Calculated properties

According to r²SCAN, monoclinic Zr$_2$NbC$_2$ [C2/m] has a resistivity at 300 K of a square wire 8 nm wide in r2SCAN, with any correction for spin-orbit coupling of 47.0 μΩ cm, a Drude lifetime of the electrons at 300 K in r2SCAN, with any correction for spin-orbit coupling of 11.0 fs, a phonon-limited resistivity at 77 K by Ziman's formula in r2SCAN, with any correction for spin-orbit coupling of 4.07 μΩ cm, a plasma energy in r2SCAN, with any correction for spin-orbit coupling of 3.32 eV, a rise of the phonon-limited resistivity with temperature at 300 K in r2SCAN, with any correction for spin-orbit coupling of 0.431 % per K and a ratio of the highest to the lowest resistivity by direction in r2SCAN, with any correction for spin-orbit coupling of 1.48.

At the r²SCAN level, D019 Ti$_3$In shows a resistivity at 300 K of a square wire 8 nm wide in r2SCAN, with any correction for spin-orbit coupling of 58.9 μΩ cm, a Drude lifetime of the electrons at 300 K in r2SCAN, with any correction for spin-orbit coupling of 13.5 fs, a phonon-limited resistivity at 77 K by Ziman's formula of 9.51 μΩ cm, a plasma energy in r2SCAN, with any correction for spin-orbit coupling of 2.24 eV, a rise of the phonon-limited resistivity with temperature at 300 K in r2SCAN, with any correction for spin-orbit coupling of 0.372 % per K and a ratio of the highest to the lowest resistivity by direction in r2SCAN, with any correction for spin-orbit coupling of 2.31.

At the r²SCAN level, hexagonal Zr$_2$GaN [P6$_3$/mmc] shows a resistivity at 300 K of a square wire 8 nm wide in r2SCAN, with any correction for spin-orbit coupling of 44.5 μΩ cm, a Drude lifetime of the electrons at 300 K in r2SCAN, with any correction for spin-orbit coupling of 10.2 fs, a phonon-limited resistivity at 77 K by Ziman's formula in r2SCAN, with any correction for spin-orbit coupling of 4.53 μΩ cm, a plasma energy in r2SCAN, with any correction for spin-orbit coupling of 4.04 eV, a rise of the phonon-limited resistivity with temperature at 300 K in r2SCAN, with any correction for spin-orbit coupling of 0.378 % per K and a ratio of the highest to the lowest resistivity by direction in r2SCAN, with any correction for spin-orbit coupling of 1.18.

According to r²SCAN, trigonal LiZr$_2$Rh$_3$ [P$\bar{3}$m1] has a resistivity at 300 K of a square wire 8 nm wide in r2SCAN, with any correction for spin-orbit coupling of 31.6 μΩ cm, a Drude lifetime of the electrons at 300 K in r2SCAN, with any correction for spin-orbit coupling of 26.1 fs, a phonon-limited resistivity at 77 K by Ziman's formula in r2SCAN, with any correction for spin-orbit coupling of 1.79 μΩ cm, a plasma energy in r2SCAN, with any correction for spin-orbit coupling of 4.24 eV, a rise of the phonon-limited resistivity with temperature at 300 K in r2SCAN, with any correction for spin-orbit coupling of 0.358 % per K and a ratio of the highest to the lowest resistivity by direction of 1.03.